Computed values

| formula | system | theory | remark | result |
|---|---|---|---|---|
| α-cristobalite SiO2(101) surface with 4.9 single silanol groups/nm² | reaction O-SiH2I* + O → O-SiHI* + OH (hydrogen abstraction by a radical; following O-H* + SiH2I2 → O-SiH2I* + HI; the grafted Si is bonded to one O of the surface), slab area 1.63 nm² per cell | rev-vdW-DF2//r2SCAN+rVV10 | not checked against measurements; a spin crossing wasn't calculated; a structure isn't fully relaxed; no saddle was found | overall energy barrier including desorption (largest rise from any state to a subsequent one) 0.60 eV |
| am-Al2O3 with 7.2 F per nm² of surface | ligand transfer F* + Zn(CH3)2 → CH3* + ZnF(CH3), which hands CH3 to a top Al atom (originally bonded to 2 O and 2 F), 1.11 nm^2 surface supercell | RPBE//r2SCAN+rVV10 | r2SCAN+rVV10 missed its lab check on barriers; a more strongly bound state lies off this path; one patch of a glass that a learned potential made; the surface is metastable, as it has a lower form | overall barrier including desorption (largest rise from any state to a later one) 0.77 eV |